formula & symmetry & system & method & remark & result \\
\hline
a-In–Ga–Zn–O with cation ratio In:Ga:Zn = 4:1:1 & - & O atom (neighbours In at 2.10 Å (which has 5 O), In at 2.15 Å (5 O), In at 2.18 Å (4 O); 2.34 Å from the defect) at an O vacancy with one H 3.6 Å away (charge -1; as H on metal; the missing O was bonded to 2 In, 1 Ga and 1 Zn; the metals nearest to the vacant site are Zn at 1.8 Å, In at 1.8 Å, Zn at 2.5 Å, In at 2.7 Å and In at 3.5 Å) & r²SCAN ΔSCF & not checked against measurements; a learned potential made the glass; it may ionize in a larger cell; metals trap two of the electrons, and in HSE06 such forms are almost never as stable as charge +1; without the cell's charged background, about 0.2 eV higher per unit of positive charge & core-electron binding energy shift ΔCEBE of O 1s from the O mean in the defect-free film -0.96 eV \\
a-In–Ga–Zn–O with cation ratio In:Ga:Zn = 1:4:1 & - & O atom (bonded to 3 Ga and 1 Zn; to 2 Ga and 1 Zn without the defect; 3.26 Å from the defect) at an O vacancy holding two H (charge +2; as one H on metal and a hydroxyl; the missing O was bonded to 2 Ga and 1 Zn; nearest metals Ga at 1.8 Å, Ga at 1.9 Å, Zn at 2.6 Å, Ga at 2.9 Å and Ga at 3.7 Å) & HSE06 on r²SCAN geometries & such values missed their lab check; a learned potential made the glass & ¹⁷O NMR quadrupolar coupling parameter C_Q 2.45 MHz \\
4H-SiC & P63mc & K on C's site, 4H polytype, hexagonal (h) C site, charge +1, 2 unpaired electrons, no free-carrier scattering, 1e20 defects/cm³, averaged over directions & r²SCAN + T-matrix and Boltzmann transport & this method missed its lab check on dopants that give free carriers; the defect's scattering is probably a little low; leaves out scattering by the defect's spin or reorientation & κ$_{ph}$ at 300 K for a 20 nm phonon-boundary scattering length 23.7 W/m-K; κ$_{ph}$ at 300 K for a 100 nm phonon-boundary scattering length 49.0 W/m-K; κ$_{ph}$ at 300 K for a 1000 nm phonon-boundary scattering length 82.8 W/m-K \\
GaF$_3$(01$\bar{1}$2) carrying one additional GaF$_3$ formula unit & - & ligand transfer F* + AlCl(CH3)2 → CH3* + AlFCl(CH3), which hands CH3 to the added Ga atom (originally bonded to 6 F), lateral cell area of 2.01 nm² & rev-vdW-DF2//r²SCAN+rVV10 & not checked against measurements & adsorption energy E$_{ads}$ prior to reaction, with negative values for exothermic adsorption -2.02 eV; reaction energy ΔE = E(separated products) − E(separated reactants) -1.57 eV; reaction energy from the separated reactants to the adsorbed products, before desorption -1.73 eV; desorption energy of the volatile product 0.16 eV \\
rhombohedral perovskite LaAlO$_3$ & - & hydrogen at an interstitial site paired with hydrogen at an interstitial site ($\mathrm{H_{i}}$–$\mathrm{H_{i}}$), charge +2, Ci symmetry, local vibrational mode: the 2nd highest of 5, shared by the defect's H and H & HSE06 at r²SCAN's lattice & - & ω$_{harm}$ 3464 1/cm \\
Si dangling bond (Si₂O back-bonds) near the interface of SiO$_2$ with Si$_{0.75}$Ge$_{0.25}$(001) strained to the Si lattice & - & 0.7 Å into the Si0.75Ge0.25 from interface 2, total charge 0, reaction: Si• + H2O → Si-OH + H & DFT-r2SCAN & one path at one site in one model; the bonds that change differ from those named; the released atom ends up bonded, not free; only one step of a longer route, starting from an intermediate; only H's modes are counted; not checked against measurements & zero-point energy contribution to the forward reaction barrier for hydrogen (¹H) -0.167 eV; ΔZPE of the forward barrier for D -0.118 eV; ΔZPE of the reverse barrier with hydrogen -0.100 eV; ΔZPE of the reverse barrier with deuterium -0.070 eV; reaction ZPE change, products minus reactants, with ¹H -0.068 eV; zero-point energy correction to the reaction energy, with deuterium -0.048 eV \\
a-ZrSiO$_4$ & - & one Kr atom, at one cell's bottleneck, in a ring of 1 Zr, 6 Si and 7 O atoms, centred 1.67 Å from the nearest atom of the undisturbed glass, closest contact Kr to O 2.67 Å & rev-vdW-DF2 on r²SCAN+rVV10 geometries & not checked against measurements; a learned potential made the glass & percolation barrier for permeation through the glass, measured from the free gas 3.02 eV; migration barrier from the lowest-energy site to the highest saddle point on the most favorable path through the glass 2.98 eV \\
bulk solid phase of CoO & Fm-3m & etch reaction CoO(s) + 2 HCl(g) + NH3(g) → CoCl2(NH3)(g) + H2O(g) & HSE06-D3(BJ)//r²SCAN+rVV10 & only r2SCAN+rVV10 has a lab check's verdict & ΔE$_{overall}$ per atom removed -0.63 eV \\
Si & No. 227 & Si-site Cu impurity at the 90-degree Shockley partial dislocation, Burgers vector 1/6⟨112⟩, line along ⟨110⟩, glide plane (111), core structure: glide set, with the double-period reconstruction, one defect per 15.4 Å of line & HSE06 on r²SCAN geometries & not checked against measurements & equilibrium charge state q at the dislocation core for E$_F$ = E$_{VBM}$ + E$_g$/2 -1 e; ground-state charge of the defect in bulk material away from the dislocation, E$_F$ at the middle of the band gap -1 e; charge transition level ε(+1/-1) at the dislocation core, relative to the bulk VBM 0.24 eV; bulk defect level (+1/0) above E$_v$ 0.17 eV; bulk defect level (0/-1) above E$_v$ 0.45 eV; bulk defect level (-1/-2) above E$_v$ 0.97 eV \\
beta-Ga$_2$O$_3$ & - & strontium replacing gallium ($\mathrm{Sr_{Ga}}$), charge +1, spin 1, on the Ga site with 6 O at a mean 2.00 Å, about Cs symmetry, nucleus: O with 3 Ga at 1.87 to 2.08 Å, 2.36 Å from the atom with the most spin, mean of 2 alike & r²SCAN on HSE06 geometries & a lower, rearranged state exists; the sign means little, as η is near 1 & C$_Q$(¹⁷O) 3.23 MHz \\
C-type Sc$_2$O$_3$ & - & $\mathrm{P_{i}}$ diffusion, path: the lowest for long-range travel, charge -1 & DFT-PBEsol & a rival form or path lies close; not checked against measurements & activation volume for migration (positive when the barrier increases with pressure) 2.4 Å^3; minimum ∂E$_m$/∂ε$_{biax}$ over orientations, (001) plane, tensile strain positive -80 meV/%; rate of change of the diffusion barrier with equibiaxial tensile strain in the (001) plane, highest value over orientations 70 meV/%; lower limit over orientations of the slope of hopping barrier versus tensile strain, uniaxial loading along [110] -131 meV/%; largest (most positive) strain coefficient of the migration energy among orientations, under uniaxial tension along [110] 70 meV/% \\
C-type Y$_2$O$_3$ & - & nitrogen replacing oxygen paired with silicon replacing yttrium ($\mathrm{N_{O}}$–$\mathrm{Si_{Y}}$), charge -2, C1 symmetry, atom: the defect's N, with 1 Si, 3 Y and 1 O as neighbours & DFT-r2SCAN & - & largest eigenvalue of the on-site force-constant matrix (all other atoms held fixed) 29.4 eV/Å²; middle eigenvalue of the on-site force-constant matrix with all other atoms held fixed 9.34 eV/Å²; on-site force constant along the softest direction (all other atoms fixed) 8.08 eV/Å² \\
pristine AlN(10$\bar{1}$0) & - & surface Al atom (bonded to 3 N, and to Cl of the adsorbate; level with the adsorbate-free surface's top heavy atom) beside intact adsorbed SiHCl3, adsorption density 1.08 nm⁻² & HSE06 ΔSCF on r²SCAN+rVV10 geometries & its lab check passed, but had no case like this; partly dissociated, with a bond stretched by over 18%; its calibration, in a metal, may not carry over; at best metastable, as a reacted form is lower & binding energy E$_b$ of the aluminum 2p3/2 level with respect to the vacuum level of the surface without adsorbates (calibrated to one measured line) 77.92 eV \\
zincite (ZnO) & - & indium replacing zinc paired with lithium replacing zinc ($\mathrm{In_{Zn}}$–$\mathrm{Li_{Zn}}$), minimum-energy configuration at every charge state & DFT-r2SCAN & not checked against measurements & relaxation volume in charge state 0 3.4 Å^3; formation energy sensitivity to equibiaxial tensile strain in the (001) plane for the defect with charge 0, ∂E$_{form}$/∂ε -62 meV/%; minimum ∂E$_{form}$/∂ε over orientations, uniaxial tension along [100] with lateral relaxation, charge state 0 -17 meV/%; strain derivative of the defect formation energy for uniaxial stress along [100] (tensile strain positive), charge state 0, maximum over defect orientations -14 meV/% \\
α-cristobalite SiO2(101) with 4.9 single silanols per nm² & - & band of the Si-O stretch of OH bonded to Si (mixed with the motion of the slab's own bonds; 2 modes per cell) at the reacting site after the step O-H* + Si(nPr)Cl3 → O-Si(nPr)Cl2* + HCl, 1.6 nm² cell & rev-vdW-DF2 & such values missed their lab check in r2SCAN+rVV10; the product may have lower forms & intensity-weighted band centre (harmonic) 948 1/cm \\
bare Mo(110) & - & band of the antisymmetric Ru-C stretch of CH2 bonded to C and Ru (2 modes per cell) at the reacting site after the step Ru(dmbd)(CO)3 → Ru(dmbd)(CO)2* + CO* (dmbd = 2,3-dimethylbutadiene), 1.1 nm² cell & r²SCAN+rVV10 & not checked against measurements; the product may have lower forms & IR band intensity per simulation cell (electric field along the surface normal) 0.8 km/mol \\
hydroxylated monoclinic-phase HfO$_2$($\bar{1}$11) at 2.3 terminal plus 2.3 bridging OH per nm² & - & reaction OH* + tBuOH → OtBu* + H2O (surface group's replacement), periodic cell with a 1.31 nm² cross section & rev-vdW-DF2//r²SCAN+rVV10 & not checked against measurements; a lower path may exist; the barrier may be largely the molecule's release from another site & E$_{act}$ (adsorbed reactants → TS) 0.41 eV; ΔE‡ relative to separated reactants -0.87 eV; reverse activation barrier E$_a$,r with respect to the adsorbed products 0.01 eV; maximum rise in energy from any state to a later one on the full reaction and desorption profile 1.22 eV \\
Mn diffusion along the coincidence interface of Ru(0001) with β-Si3N4(0001) & - & near-coincidence 25:3 cell, rotated through 30°, Si$_3$N$_4$ layer under 2.6% and 2.6% in-plane strain & DFT-r2SCAN & this method missed its lab check; an idealized interface & segregation energy relative to the most stable site in bulk Ru (negative = favourable) -0.79 eV \\
the gas-phase ligand exchange VCl4 + Si2H6 → VHCl3 + SiH3SiH2Cl & - & - & PW6B95-D3(BJ)//ωB97X-D3(BJ) & not checked against measurements & H(TS) − H(separated reactants) at 298 K on the doublet (S = 1/2) surface 93.1 kJ/mol \\
diffusion of the interstitial O in bulk tetragonal MoSi2 & - & - & RPBE+D4 & the same calculation in r2SCAN missed its lab check & migration energy barrier 0.82 eV \\
gas-phase reaction Ni(CH$_2$CHCH$_2$)$_2$ + PH$_3$ → Ni(CH$_2$CHCH$_2$)(PH$_2$) + CH$_3$CHCH$_2$ & - & - & transition-state theory with Eckart tunneling on r²SCAN-D4//ωB97X-D3(BJ) & the same calculation in ωB97M-V missed its lab check on rates & log₁₀ of the rate coefficient in cm³ molecule⁻¹ s⁻¹ at 100 °C in the high-pressure limit -22.1; log₁₀ of the rate coefficient in cm³ molecule⁻¹ s⁻¹ at 200 °C in the high-pressure limit -20.2; log₁₀ of the rate coefficient in cm³ molecule⁻¹ s⁻¹ at 300 °C in the high-pressure limit -18.9; log₁₀ of the rate coefficient in cm³ molecule⁻¹ s⁻¹ at 400 °C in the high-pressure limit -18.0 \\
[Cd(C$_6$H$_5$O$_2$)(H$_2$O)$_4$]+ in water & - & distorted octahedral, singlet, ligand bound by 1 phenolic O and 1 phenolic OH, protonated at coordinated phenolic O; ligand, in any protonation state: catecholate & B3LYP-D4/C-PCM with no outer waters & - & length of the O–H bond to the most positive H atom 0.972 Å; zero-point vibrational energy 506.1 kJ/mol; CN of Cd 6 \\
amorphous gallium-zinc oxide (2:1 Ga:Zn) & - & Ga atom (bonded to 4 O at 1.79 to 1.90 Å), pristine, quenched model 4 & DFT-r2SCAN & such values missed their lab check; a learned potential made the glass & NQCC C_Q for Ga-71 -23.5 MHz; electric field gradient asymmetry parameter 0.23 \\
Ru(0001), with a full layer of H in fcc hollows & - & C atom (in C12H33HfN4, which has no bond to the surface; bonded to 3 H and N; C-N 1.45 Å; one of 3 alike) of reacted Hf(NEtMe)4 (turned into C12H33HfN4 (with H from the slab, with no bond to the surface)), coverage 0.63 per nm² & r²SCAN ΔSCF on r²SCAN+rVV10 geometries & not checked against measurements; other products may be lower; the hole is probably overscreened in this small cell; a charge-transfer final state, so the main line may lie higher & core-level C 1s binding-energy shift (relative to C bonded to 3 H and N in gaseous Hf(NEtMe)4, a mean over 4 such atoms, after adding the adsorbate-free surface's work function) 1.36 eV; final-state (screening) part of the C 1s shift (relative to C bonded to 3 H and N in gaseous Hf(NEtMe)4, a mean over 4 such atoms, after adding the adsorbate-free surface's work function) -0.65 eV \\
the reaction Ti(CH3)Cl3* → Ti(CH3)Cl2* + Cl* on Al-terminated Al3Ti(110) precovered with 17.1 H per nm² & - & 1.4 nm² cell & r²SCAN+rVV10//rev-vdW-DF2 & the same calculation in rev-vdW-DF2 missed its lab check on clean surfaces' barriers; the search may have missed a lower arrangement of the layer; it binds differently on the clean surface & transition-state destabilization relative to the clean surface, both energies referenced to the gas (positive = less stable) 0.80 eV \\
TiN(111)/orthorhombic Hf$_{0.5}$Zr$_{0.5}$O$_2$/TiN(111) stack with 5.6 additional O atoms per nm² & - & added N atom (bonded to 3 Ti at 2.08 to 2.26 Å and 2 Hf at 2.09 to 2.25 Å; 1.5 Å outside the electrode's outer plane that the polarization points towards) at N on O's site (1.5 Å outside the electrode's outer plane that the polarization points towards) in a stack & r²SCAN ΔSCF & atoms' shifts narrowly missed their lab check; one small model of the interface; the oxide has a head-to-head domain wall & N 1s XPS peak position in binding energy (E$_F$ = 0, calibrated to one measured peak) 397.24 eV; ΔE$_B$(N 1s) relative to the electrode-interior average without the defect 0.27 eV \\
the reaction AlH(CH3)2* → Al(CH3)2* + H* on Al-terminated RuAl(100) precovered with 14.9 Al per nm² & - & 1.07 nm² cell & r²SCAN+rVV10//rev-vdW-DF2 & this method puts whole depositions too far uphill; the layer is metastable & surface reaction energy ΔE, each adsorbate in its own cell 0.14 eV \\
low-density a-InGaZnO$_4$ (ρ = 5.24 g/cm³) & - & O atom (neighbours Ga at 1.80 Å (which has 4 O), Zn at 1.96 Å (2 O), In at 2.07 Å (6 O); 2.76 Å from the defect) at an O vacancy with one H 2.4 Å away (charge -1; as H on metal; the missing O was bonded to 1 Ga and 2 Zn; the metals nearest to the vacant site are Zn at 1.5 Å, Ga at 1.6 Å, Zn at 1.6 Å, Zn at 3.5 Å and Ga at 3.6 Å) & DFT-r2SCAN & not checked against measurements; a learned potential made the glass; metals trap two of the electrons, and in HSE06 such forms are almost never as stable as charge +1; without the cell's charged background, about 0.2 eV higher per unit of positive charge; with the core hole its sign may differ & initial-state oxygen 1s core-electron binding energy minus its mean value in the film without defects -0.55 eV; initial-state oxygen 1s core-electron binding energy minus that of the same atom without the defect -0.38 eV \\
first-order saddle point on the gas-phase protolysis pathway from WO$_2$Cl$_2$ + CH$_3$SH to WO$_2$(CH$_3$S)Cl + HCl & - & along the singlet reaction coordinate & ωB97X-D3(BJ) & - & length of the breaking W–Cl bond 2.74 Å; Mayer bond order of the breaking W–Cl bond 0.41; length of the breaking H–S bond 1.79 Å; Mayer bond order of the breaking H–S bond 0.31; forming W–S bond length 2.43 Å; Mayer's bond order for the nascent tungsten-sulfur bond 0.82 \\
Ta-N cleavage by aqueous HF$_2$⁻ etchant on surface-oxidized Ta nitride (surface cluster model TaO(OH)$_2$-NHTaO(OH)$_2$) & - & 3 additional explicit H₂O, etchant at 1 mol L⁻¹, path starting with binding of the new group at the metal center & ωB97M-V/C-PCM//B3LYP-D4 & this method missed its lab check; includes the metal's uptake of water; the metal may hold too few waters; forms with a further bridge, which can be much lower, were left out & Gibbs energy of activation Δ‡G for TS1 measured from the isolated reactants (formation of the Ta-F bond, 25 °C) -135.0 kJ/mol; Gibbs free energy of the first intermediate (bond intact, new non-water ligand on the metal) relative to the separated reactants at 25 °C -208.3 kJ/mol; Gibbs free energy of TS2 (Ta–F bond formation with H transfer) relative to the separated reactants at 25 °C -159.7 kJ/mol; ΔG of the second intermediate vs. separated reactants (bond intact, new ligand other than H2O on the metal, 25 °C) -231.5 kJ/mol; G(TS3, Ta-N breaking) − ΣG(isolated reactants) at 25 °C -180.6 kJ/mol \\
ferroelectric Pca2_1 ZrO$_2$(111) film sandwiched between Ru(0001) electrodes under short-circuit conditions & - & 6 cation planes thick, hcp Ru strained to fit the film, abrupt single-domain model, polarization counted from cubic fluorite, with 1 O added for each outermost cation at its top interface, at the bottom electrode & RPBE on r²SCAN+rVV10 geometries & the same calculation in r2SCAN+rVV10 missed its lab check; includes any change in the interface's bonding & ferroelectric modulation of the electron barrier height (polarisation away from minus towards the electrode) -0.27 eV \\
splitting of chemisorbed Al(CH$_3$)F$_2$ into adsorbed Al(CH$_3$)F and a fluorine adatom on Al-terminated Ni$_2$Al$_3$(10$\bar{1}$1) & - & - & harmonic transition-state theory on RPBE//rev-vdW-DF2 & - & log10(k$_f$/s⁻¹) at 200 °C 8.5; log10(k$_f$/s⁻¹) at 300 °C 9.4; log10(k$_f$/s⁻¹) at 400 °C 9.9; log10 of the site-normalized backward rate constant in s⁻¹ at unit coverages, 300 °C 11.8; log₁₀ of the surface reaction probability per collision from the gas phase at 300 °C 0.0 \\